DFT results

Compound	Symmetry	Case	Method	Result
cubic diamond (carbon)	-	Al-Be pair (Al(C)–Be(C)), charge 0, spin 1/2, about Cs symmetry, nucleus: C with 4 C at 1.50 to 1.55 Å, 1.5 Å from the atom with the most spin	PBEsol on HSE06 geometries	A_iso(¹³C) -8.04 MHz; axial component b of the carbon-13 hyperfine tensor (A∥ = a + 2b) 1.44 MHz; ∫(ρ↑ − ρ↓) dV over the atom's Voronoi cell 0.006 electrons
3C-silicon carbide	No. 216	N-vacancy pair (N(C)–V(Si)), 3C polytype, charge -1, spin 1, about C3v symmetry, nucleus: C with 3 Si at 1.82 to 1.83 Å, with the most spin, mean of 3 alike	HSE	A_iso(¹³C) 67.7 MHz; axial component b of the carbon-13 hyperfine tensor (A∥ = a + 2b) 23.3 MHz; ∫(ρ↑ − ρ↓) dV over the atom's Voronoi cell 0.536 electrons; net s-electron spin within the atom's projector augmented-wave sphere 0.028 electrons; l = 1 component of the spin population in the atom's PAW sphere 0.269 electrons